| crystal | space group | system | method | remark | result |
|---|---|---|---|---|---|
| α-gallium nitride | - | substitutional copper on the gallium site, charge -1, 1 unpaired electron, no free-carrier scattering, 1e20 defects/cm³ | r²SCAN + T-matrix and Boltzmann transport | this method missed its lab check on dopants that give free carriers; the defect's scattering is probably a little low; leaves out scattering by the defect's spin or reorientation | lattice thermal conductivity at 300 K (perpendicular to c) 71.8 W/(m K); lattice thermal conductivity at 300 K (along c) 77.1 W/(m K) |
| rock-salt magnesium oxide | - | lithium in an interstitial position, charge +1, no free-carrier scattering, 1e20 defects/cm³ | HSE06 (partly with r²SCAN force constants) + T-matrix and Boltzmann transport | the same calculation in r2SCAN missed its lab check on dopants that give free carriers; the defect's scattering is probably a little low | lattice thermal conductivity at 300 K (with only the defect's force-constant change, as if it had no mass) 43.3 W/(m K) |
| w-aluminum nitride | - | substitutional arsenic on the nitrogen site, charge +1, 1 unpaired electron, no free-carrier scattering, 1e20 defects/cm³, averaged over directions | r²SCAN + T-matrix and Boltzmann transport | this method missed its lab check on dopants that give free carriers; the defect's scattering is probably a little low; leaves out scattering by the defect's spin or reorientation | lattice thermal conductivity at 300 K (with only the defect's force-constant change) 120 W/(m K) |
| zinc-blende gallium arsenide | - | substitutional manganese on the gallium site, charge -1, 5 unpaired electrons, no free-carrier scattering, 1e20 defects/cm³ | r²SCAN + T-matrix and Boltzmann transport | this method missed its lab check on dopants that give free carriers; the defect's scattering is probably a little low; leaves out scattering by the defect's spin or reorientation | lattice thermal conductivity at 300 K (with only the defect's force-constant change) 30.8 W/(m K) |
| 3C-silicon carbide | - | substitutional nickel on the carbon site, charge +2, Ni relaxed off the site, like an interstitial beside a vacancy, no free-carrier scattering, 1e20 defects/cm³ | PBEsol (partly with r²SCAN force constants) + T-matrix and Boltzmann transport | the same calculation in r2SCAN missed its lab check on dopants that give free carriers; may not be converged in the phonon mesh; from a small supercell, whose images affect the defect strongly | lattice thermal conductivity at 300 K (with only the defect's mass change) 250 W/(m K) |
| α-aluminum oxide | R-3c, no. 167 | substitutional carbon on the oxygen site, charge -2, no free-carrier scattering, 1e20 defects/cm³, averaged over directions | PBEsol (partly with r²SCAN force constants) + T-matrix and Boltzmann transport | the same calculation in r2SCAN missed its lab check on dopants that give free carriers; the defect's scattering is probably a little low; the change in the bonds probably reaches beyond the atoms calculated | lattice thermal conductivity at 300 K (free paths limited by boundaries to 20 nm) 10.9 W/(m K); lattice thermal conductivity at 300 K (free paths limited by boundaries to 100 nm) 17.9 W/(m K); lattice thermal conductivity at 300 K (free paths limited by boundaries to 1000 nm) 26.5 W/(m K) |
| diamond cubic silicon | - | arsenic in an interstitial position, charge +1, no free-carrier scattering | r²SCAN + T-matrix and Boltzmann transport | this method missed its lab check on dopants that give free carriers | lattice thermal conductivity at 300 K (1e17 defects/cm³) 164 W/(m K); lattice thermal conductivity at 300 K (1e18 defects/cm³) 155 W/(m K); lattice thermal conductivity at 300 K (1e19 defects/cm³) 119 W/(m K); lattice thermal conductivity at 300 K (1e20 defects/cm³) 57.1 W/(m K) |
| zinc-blende AlAs | F-43m | B on Al's site, neutral, 1e20 defects/cm³ | PBEsol (partly with r²SCAN force constants) + T-matrix and Boltzmann transport | the same calculation in r2SCAN missed its lab check | lattice thermal conductivity at 300 K (with only the defect's mass change) 66.1 W/(m K); lattice thermal conductivity at 300 K (with only the defect's force-constant change) 46.3 W/(m K) |
| rutile GeO2 | P42/mnm | In on Ge's site, charge -1, no free-carrier scattering, averaged over directions | PBEsol (partly with r²SCAN force constants) + T-matrix and Boltzmann transport | the same calculation in r2SCAN missed its lab check on dopants that give free carriers; the defect's scattering is probably a little low | lattice thermal conductivity at 300 K (1e17 defects/cm³) 44.9 W/(m K); lattice thermal conductivity at 300 K (1e18 defects/cm³) 44.8 W/(m K); lattice thermal conductivity at 300 K (1e19 defects/cm³) 43.3 W/(m K); lattice thermal conductivity at 300 K (1e20 defects/cm³) 35.4 W/(m K); lattice thermal conductivity at 300 K (1e21 defects/cm³) 18.9 W/(m K) |
| diamond-cubic germanium | Fd-3m, no. 227 | hydrogen in an interstitial position, charge +1, no free-carrier scattering, 1e20 defects/cm³ | r²SCAN + T-matrix and Boltzmann transport | this method missed its lab check on dopants that give free carriers; rough, as an atom is too loosely held to be harmonic | lattice thermal conductivity at 300 K (free paths limited by boundaries to 20 nm) 7.85 W/(m K); lattice thermal conductivity at 300 K (free paths limited by boundaries to 100 nm) 16.8 W/(m K); lattice thermal conductivity at 300 K (free paths limited by boundaries to 1000 nm) 30.9 W/(m K) |
| zinc-blende boron phosphide | - | substitutional ruthenium on the boron site, charge +1, no free-carrier scattering, 1e20 defects/cm³ | PBEsol (partly with r²SCAN force constants) + T-matrix and Boltzmann transport | the same calculation in r2SCAN missed its lab check on dopants that give free carriers; from a small supercell, whose images affect the defect strongly | lattice thermal conductivity at 300 K (with only the defect's mass change) 148 W/(m K); lattice thermal conductivity at 300 K (with only the defect's force-constant change) 277 W/(m K) |
| ZB indium arsenide | - | vacancy on the In sublattice, charge -3, no free-carrier scattering | HSE06 (partly with r²SCAN force constants) + T-matrix and Boltzmann transport | the same calculation in r2SCAN missed its lab check on dopants that give free carriers; the defect's scattering is probably a little low; from a small supercell, whose images affect the defect strongly; a lower structure may have been missed; this charge state may not be the stable one | lattice thermal conductivity at 300 K (1e17 defects/cm³) 27.1 W/(m K); lattice thermal conductivity at 300 K (1e18 defects/cm³) 26.0 W/(m K); lattice thermal conductivity at 300 K (1e19 defects/cm³) 19.9 W/(m K); lattice thermal conductivity at 300 K (1e20 defects/cm³) 9.38 W/(m K); lattice thermal conductivity at 300 K (1e21 defects/cm³) 3.59 W/(m K) |
| α-beryllium oxide | - | substitutional boron on the beryllium site, charge +1, no free-carrier scattering, 1e20 defects/cm³, averaged over directions | HSE06 (partly with r²SCAN force constants) + T-matrix and Boltzmann transport | the same calculation in r2SCAN missed its lab check on dopants that give free carriers; the defect's scattering is probably a little low | lattice thermal conductivity at 300 K (with only the defect's force-constant change) 276 W/(m K) |
| diamond (carbon) | - | substitutional gold atom, neutral, 3 unpaired electrons, 1e20 defects/cm³ | r²SCAN + T-matrix and Boltzmann transport | this method missed its lab check; leaves out scattering by the defect's spin or reorientation | lattice thermal conductivity at 300 K (with only the defect's mass change) 491 W/(m K); lattice thermal conductivity at 300 K (with only the defect's force-constant change) 867 W/(m K) |
| cubic boron arsenide | F-43m, no. 216 | substitutional fluorine on the arsenic site, charge -1, 1 unpaired electron, F relaxed off the site, no free-carrier scattering, 1e20 defects/cm³ | PBEsol (partly with r²SCAN force constants) + T-matrix and Boltzmann transport | the same calculation in r2SCAN missed its lab check on dopants that give free carriers; leaves out scattering by the defect's spin or reorientation | lattice thermal conductivity at 300 K (with only the defect's mass change) 233 W/(m K); lattice thermal conductivity at 300 K (with only the defect's force-constant change) 90.5 W/(m K) |
| zinc-blende boron nitride | - | aluminum in an interstitial position, charge +3, no free-carrier scattering, 1e20 defects/cm³ | PBEsol (partly with r²SCAN force constants) + T-matrix and Boltzmann transport | the same calculation in r2SCAN missed its lab check on dopants that give free carriers; the defect's scattering is probably a little low | lattice thermal conductivity at 300 K (free paths limited by boundaries to 20 nm) 45.4 W/(m K); lattice thermal conductivity at 300 K (free paths limited by boundaries to 100 nm) 90.2 W/(m K); lattice thermal conductivity at 300 K (free paths limited by boundaries to 1000 nm) 158 W/(m K) |